optB88-vdW run on VHf3CN2 (No. 107) (remark: doubtful: it includes the strain energy of another functional's geometry) finished: enthalpy of formation = -1.34 eV atom⁻¹
r2SCAN meta-GGA run on GaIn3N4 (No. 8) finished: longitudinal acoustic velocity (polycrystalline average) = 5.926 km/s, aggregate shear-wave velocity V_S = 3.114 km/s, elastic Debye temperature θ_D = 424.9 K
HSE06 hybrid DFT run on NiZr2Y (No. 99) finished: density of states within about 0.2 eV of the Fermi energy = 0.510 states/eV per atom, ⟨v_F⟩ = 4.309 10⁵ m/s
HSE06+D3(BJ) run on AlSeCl7 (No. 1), at 4 GPa finished: theoretical direct band gap = 4.126 eV
GGA-PBEsol run on AlInCaGe2 (No. 156), on the lattice of SrInAlGe2 finished: frequency of the lowest Γ-point optical mode (negative values denote imaginary frequencies) = 60.43 cm-1
GGA-PBEsol run on Mg2Cd3S3Te2 (R3m), +0.8% uniaxial strain along [11-20] finished: frequency of the lowest Γ-point optical mode (negative values denote imaginary frequencies) = 23.39 cm-1
GGA-PBEsol run on SnMgNa2Se4 (No. 82), at 1 GPa (remark: without LO-TO splitting) finished: highest Γ-point phonon frequency = 317 cm-1
GGA-PBEsol run on RhFeSi2 (No. 123) finished: longitudinal acoustic velocity (polycrystalline average) = 6.214 km/s, aggregate shear-wave velocity V_S = 2.406 km/s, elastic Debye temperature θ_D = 358.2 K
rVV10 run on rocksalt PbS, -1.5% uniaxial strain along [110] finished: frequency of the lowest Γ-point optical mode (negative values denote imaginary frequencies) = 59.60 cm-1
HSE06 hybrid DFT run on TiSrF5 (No. 15) finished: net spin moment = 0.14 μB per atom
GGA-PBEsol run on TaV2SiC4 (P3m1) (remark: without LO-TO splitting) finished: highest Γ-point phonon frequency = 737 cm-1
r2SCAN meta-GGA run on Au3PdHf2 (No. 99) finished: density of states within about 0.4 eV of the Fermi energy = 0.280 states/eV per atom, maximum zone-centre phonon frequency ω_max of the modelled cell = 166.0 cm-1